Calculated properties

We ran rev-vdW-DF2//r²SCAN+rVV10 on the reaction P2(g) → P2* (adsorption of a growth species) on clean InP(001)-(2×4) in the mixed-dimer model (2.77 nm² slab cell) (remark: not checked against measurements; a bond of the slab itself opens) and found that its adsorption energy (negative if bound) is -2.11 eV.
When an In atom (neighbours O at 2.05, 2.09, 2.10 and 2.11 Å; nearest metal Ga at 2.96 Å; 2.01 Å from the defect) at an O vacancy (charge +1; the missing O was bonded to 3 In; nearest metals In at 1.8 Å, In at 2.0 Å, In at 2.2 Å, Zn at 3.2 Å and Zn at 3.4 Å) in InGaZnO4 (amorphous, low density, 4.75 g/cm³) is calculated with LAK on r²SCAN geometries (remark: not checked against measurements; a learned potential made the glass; the isotropic part lacks core polarization; this form is never the stable one in HSE06), the isotropic ¹¹⁵In hyperfine coupling is 452 MHz, the principal ¹¹⁵In hyperfine value (smallest in size) is 412 MHz, the principal ¹¹⁵In hyperfine value (middle in size) is 415 MHz and the principal ¹¹⁵In hyperfine value (largest in size) is 528 MHz.
We ran r²SCAN+rVV10//rev-vdW-DF2 on SiH3* on Si-terminated t-WSi2(112) (remark: the same calculation in rev-vdW-DF2 missed its lab check; some starts fell apart, so it may be short-lived) and found that its formation energy (against SiH4(g) and H2(g)) is -0.90 eV.
When the vapor-phase conversion of SiHCl3 and Zn(C2H5)2 into SiCl3CH2CH3 and ZnH(C2H5) by exchange of ligands is calculated with ωB97M-V on a saddle from the learned potential OrbMol-v2 (remark: not checked against measurements; DFT didn't confirm this saddle), the transition-state electronic energy relative to the separated reactants (singlet path) is 291.2 kJ/mol.
When SiH2CH2CHCH2* → SiHCH2CHCH2* + H* on the Si-terminated CoSi2(111) surface is calculated with optB88-vdW//rev-vdW-DF2 (remark: the same calculation in rev-vdW-DF2 missed its lab check), the activation barrier from the adsorbed reactant is 0.27 eV.
We ran PBEsol ΔSCF on r²SCAN+rVV10 geometries on a Cl atom (bonded to 3 Ir of the surface) of adsorbed atomic Cl on bare Ir(111) (coverage 0.98 per nm²) and found that its core-level Cl 2p3/2 binding energy (from the Fermi level, calibrated to one measured line) is 198.96 eV.
When the intermediate in the aqueous cleavage of the Si-H bond of SiH3-H by F⁻ (3 further explicit waters, etchant at 1 mol/L, associative path; at this point: adduct) is calculated with ωB97M-V/SMD//B3LYP-D4, the Si-H Wiberg bond order (bond to the leaving group) is 0.78, the intrinsic atomic orbital charge on the central Si is 0.69 e, the intrinsic atomic orbital charge on the leaving H is -0.29 e and the Si-F Wiberg bond order (new bond) is 0.28.
When decomposition of adsorbed Co(PF3)2 to adsorbed Co(PF3) and adsorbed PF3 on Co/Si-terminated CoSi(100) is calculated with rev-vdW-DF2 (remark: this method puts whole depositions too far uphill; a bond is so stretched that an adsorbate may be little more than its pieces), the reaction energy (each species adsorbed separately) is -0.04 eV.
When the band of the bend of OH bonded to Si (mixed with the Si-O stretch of OH bonded to Si; one mode per cell) at the reacting site before the step O-H* + (O)2HfCl2* → (O)3HfCl* + HCl (earlier: HfCl4 binds at O-H and loses Cl as HCl, then the grafted group loses Cl as HCl to another O-H) on amorphous SiO2 with 4.1 OH per nm² (1.5 nm² cell) is calculated with rev-vdW-DF2 (remark: such values missed their lab check in r2SCAN+rVV10; one small patch, and a learned potential made the glass), the harmonic wavenumber is 884 cm-1.
We ran ωB97M(2)//PBE0-D3(BJ) on the gas-phase reaction SiMe2(OMe)2 → SiHMe2(OMe) + HCHO (remark: not checked against measurements) and found that its reaction enthalpy at 298 K is 202.4 kJ/mol.
We ran ωB97M-V//r²SCAN+rVV10 on PCl3/α-Al2O3(0001) (clean surface) (not dissociated, surface concentration 0.73E14 cm-2) (remark: not checked against measurements; at best metastable, as a reacted form is lower in r2SCAN+rVV10) and found that its adsorption energy (negative if bound) is -0.76 eV.
We ran DD-r²SCAN on Sb on Zn's site in wurtzite ZnO (P63mc) (in its lowest form at each charge) (remark: not checked against measurements) and found that its lowest principal value of the elastic dipole (positive if it expands the crystal) (charge +3, Fermi level at the valence band top) is 13.3 eV, its middle principal value of the elastic dipole (positive if it expands the crystal) (charge +3, Fermi level at the valence band top) is 21.5 eV and its highest principal value of the elastic dipole (positive if it expands the crystal) (charge +3, Fermi level at the valence band top) is 21.5 eV.